Simulation summary

1. gaseous GeHMe2Cl, name: chlorodimethylgermane: B2GP-PLYP-D3(BJ)//ωB97X-D3(BJ) (remark: not checked against measurements; the ion is at best metastable; a dipole-bound anion wouldn't show in this basis) adiabatic electron affinity -0.26 eV
2. gaseous C2HF5, name: pentafluoroethane: PBE0-D3(BJ)//ωB97X-D3(BJ) (remark: not checked against measurements; the ion is at best metastable) adiabatic electron affinity (the anion is much stretched) -0.79 eV, anion vertical detachment energy (the anion is much stretched) 2.60 eV
3. gaseous PbMe4, name: tetramethyllead: PBE0-D3(BJ)//ωB97X-D3(BJ) (remark: not checked against measurements; the ion is at best metastable) adiabatic electron affinity -0.31 eV, anion vertical detachment energy 0.98 eV
4. gaseous Al(iBu)Cl2, name: dichloro(isobutyl)aluminium: ωB97M-V//ωB97X-D3(BJ) (remark: not checked against measurements) adiabatic electron affinity 0.73 eV, anion vertical detachment energy 1.80 eV
5. gaseous SiHMe2, name: hydridodimethylsilicon: B2GP-PLYP-D3(BJ)//ωB97X-D3(BJ) adiabatic electron affinity 0.83 eV
6. gaseous AlF(NH2)2, name: diamidofluoroaluminium: PBE0-D3(BJ)//ωB97X-D3(BJ) (remark: not checked against measurements; the ion is at best metastable) adiabatic electron affinity -0.08 eV, anion vertical detachment energy 0.78 eV
7. gaseous RuOF3, name: trifluorooxoruthenium: CCSD(T)//ωB97X-D3(BJ) (remark: not checked against measurements; a ground state's spin is unsure) adiabatic electron affinity 3.57 eV, anion vertical detachment energy 3.86 eV
8. gaseous BMe2(NSi2H6), name: (disilylamino)dimethylborane: r²SCAN-D4//ωB97X-D3(BJ) (remark: not checked against measurements; the ion is at best metastable) adiabatic electron affinity -0.48 eV, anion vertical detachment energy 0.97 eV
9. gaseous GeH2(OMe)2, name: dimethoxygermane: B2GP-PLYP-D3(BJ)//ωB97X-D3(BJ) (remark: not checked against measurements; the ion is at best metastable) adiabatic electron affinity -0.50 eV, anion vertical detachment energy 1.62 eV
10. gaseous Sn(OH)(dmap), name: (1-dimethylamino-2-propoxo)(hydroxo)tin: B2GP-PLYP-D3(BJ)//ωB97X-D3(BJ) (remark: not checked against measurements; the ion is at best metastable; a dipole-bound anion wouldn't show in this basis) adiabatic electron affinity (the anion is rearranged) -0.10 eV
11. gaseous CF3CCF2: ωB97M-V//ωB97X-D3(BJ) (remark: not checked against measurements) adiabatic electron affinity 3.06 eV
12. gaseous C10H14 (SMILES C=C1C(C)=C(C)C(C)=C1C): ωB97M-V//ωB97X-D3(BJ) (remark: not checked against measurements) adiabatic electron affinity 0.18 eV
13. gaseous SiF3(NHMe2), name: (dimethylamine)trifluorosilicon: ωB97M-V//ωB97X-D3(BJ) (remark: not checked against measurements) adiabatic electron affinity (the anion is in loosely held pieces) 2.18 eV
14. gaseous AlH3(OH2), name: aquatrihydridoaluminium: PBE0-D3(BJ)//ωB97X-D3(BJ) (remark: not checked against measurements; the ion is at best metastable; a dipole-bound anion wouldn't show in this basis) adiabatic electron affinity (the anion is in loosely held pieces) 0.15 eV
15. gaseous CuCp(NH3), name: ammine(cyclopentadienyl)copper: r²SCAN-D4//ωB97X-D3(BJ) (remark: not checked against measurements; more diffuse functions might bind the anion more) adiabatic electron affinity 0.25 eV, anion vertical detachment energy 0.26 eV
16. gaseous CHCl3, name: trichloromethane: r²SCAN-D4//ωB97X-D3(BJ) (remark: not checked against measurements) adiabatic electron affinity (the anion is in loosely held pieces) 1.22 eV, anion vertical detachment energy (the anion is in loosely held pieces) 3.63 eV
17. gaseous SiH(NMe3), name: hydrido(trimethylamine)silicon: ωB97M-V//ωB97X-D3(BJ) (remark: not checked against measurements; a ground state's spin is unsure) adiabatic electron affinity (the anion is in loosely held pieces) 0.02 eV
18. gaseous C6H4Cl (SMILES Clc1[c]cccc1): ωB97M-V//ωB97X-D3(BJ) (remark: not checked against measurements) adiabatic electron affinity 1.78 eV
19. gaseous FeCpH(CO)2, name: dicarbonyl(cyclopentadienyl)hydridoiron: r²SCAN-D4//ωB97X-D3(BJ) (remark: not checked against measurements; the double hybrid and the other functionals disagree) adiabatic electron affinity 0.34 eV
20. gaseous Mg(OAc)2, name: bis(acetato)magnesium: r²SCAN-D4//ωB97X-D3(BJ) (remark: not checked against measurements; the ion is at best metastable) adiabatic electron affinity 0.01 eV, anion vertical detachment energy 0.87 eV
21. gaseous OCFCO: ωB97M-V//ωB97X-D3(BJ) (remark: not checked against measurements) adiabatic electron affinity (the anion is in loosely held pieces) 2.45 eV
22. gaseous VS, name: vanadium monosulfide: ωB97M-V//ωB97X-D3(BJ) (remark: not checked against measurements; a ground state's spin is unsure; spin-contaminated) adiabatic electron affinity 1.36 eV, anion vertical detachment energy 1.41 eV
23. gaseous AuI2, name: gold diiodide: ωB97M-V//ωB97X-D3(BJ) (remark: not checked against measurements; includes a large, rough spin-orbit shift) adiabatic electron affinity 4.25 eV
24. gaseous NiS, name: nickel monosulfide: ωB97M-V//ωB97X-D3(BJ) (remark: not checked against measurements; a ground state's spin is unsure) adiabatic electron affinity 1.88 eV